## MgZn2S2Se in Cm
DD-r²SCANH results
computed widest gap near the Fermi level: 3.927 eV
computed gap between filled and empty levels: 3.927 eV

## Sr2MnTe2F2 in P-4m2, neutral Sr vacancy, 28-atom cell
DSH results
remark: doubtful: the moment doesn't fit the electron count, so bands are partly filled on this k-mesh
computed widest gap near the Fermi level: 2.559 eV
computed gap between filled and empty levels: 0.000 eV
net spin moment of the cell: 0.500 μB
largest spin moment on one atom: 4.609 μB